V$_2$Zn$_3$HgGa$_2$ (Fmmm) | LDA | volume per atom: 14 A^3/atom
Zn$_2$CdHgSe$_4$ (I-42m) | Stillinger-Weber (force field) | volume per atom: 25 A^3/atom
Co$_6$LiZnGa$_4$ (I4/mmm) | PBEsol | volume per atom: 11 A^3/atom
Rb$_2$CdF$_4$ (I4/mmm) | r2SCAN | volume per atom: 19 A^3/atom
NbWOs$_6$ (P-3m1) | MACE-MPA-0 (machine-learned potential) | volume per atom: 15 A^3/atom
MnFe2PtNi2 (P4mm) | PBEsol (remark: not the ground state) | volume per atom: 12 A^3/atom
CdHgSeTe (Pmc2$_1$) | Stillinger-Weber (force field) | volume per atom: 31 A^3/atom
Cd$_4$S$_3$Se (Cm) | PBEsol+D3(BJ) | volume per atom: 25 A^3/atom
Ta$_3$O$_7$F (Cmmm) | r2SCAN+D3(BJ) | volume per atom: 12 A^3/atom
Al2Se2S (P1) | HSE06 | volume per atom: 24 A^3/atom
AgCu$_4$ (C2/m) | PBEsol | volume per atom: 12 A^3/atom
Rb5CuSb2 (R-3m) | HSE06 | volume per atom: 41 A^3/atom